{"formula": "Na3Bi2(BO3)3", "sg": "P21/c", "xc": "r²SCANh", "calculated direct band gap [eV]": 4.68, "calculated fundamental gap including spin–orbit effects [eV]": 4.16, "density [g/cm³]": 5.09, "energy relative to competing phases [meV/atom]": 36}
{"formula": "AgCuHgSnTe4", "sg": "I-4", "xc": "DFT-HSE06", "calculated direct band gap [eV]": 0.26}
{"formula": "AgCd2GaO4", "sg": "I-42m", "xc": "DFT-HSE06", "calculated direct band gap [eV]": 1.26, "calculated fundamental gap including spin–orbit effects [eV]": 1.09, "density [g/cm³]": 6.47, "energy relative to competing phases [meV/atom]": 28}
{"formula": "CuInMgTe3", "sg": "C222_1", "xc": "DFT-HSE06", "calculated direct band gap [eV]": 1.46}
{"formula": "AuBiO2", "sg": "C2/c", "xc": "DFT-HSE06", "calculated direct band gap [eV]": 2.75, "density [g/cm³]": 8.92, "energy relative to competing phases [meV/atom]": 58}
{"formula": "LaGeBO5", "sg": "P31", "xc": "DFT-r2SCAN", "calculated direct band gap [eV]": 4.88}
{"formula": "BeCu2SiTe4", "sg": "I-4", "xc": "HSE06+D3", "calculated direct band gap [eV]": 1.89, "calculated fundamental gap including spin–orbit effects [eV]": 1.28, "density [g/cm³]": 5.86, "energy relative to competing phases [meV/atom]": -15}
{"formula": "Se2Te", "sg": "C2", "xc": "DFT-HSE06", "calculated direct band gap [eV]": 0.79, "calculated fundamental gap including spin–orbit effects [eV]": 0.66}